formula, symmetry, method, average volume per atom [Å3/atom]
Y2Sc5InN8, C222, SCAN, 12.4